Calculated properties

scheelite-type YVO$_{4}$, substitutional iron on the vanadium site (Fe$_{\mathrm{V}}$), on 1 of 4 sublattice sites / DFT (r2SCAN) / length of lattice vector a: 5.035 Å / c-axis length: 11.18 Å / average distance from the impurity site to the 4 nearest atoms: 1.725 Å / volumetric strain based on volume per atom: -0.179 %
BaAl2Se4 in Cccm / DFT (LDA) / calculated bandgap: 2.92 eV